When Zr(NMe2)4 adsorbed on fluorinated α-Al2O3(0001), with 15.3 bridging F per nm² (coverage 0.73 per nm², intact) is calculated with r²SCAN+rVV10, the d_min(H_ads···F_surf), nonbonded is 2.47 Å and the largest Δr(Zr–N) upon adsorption is 0.014 Å.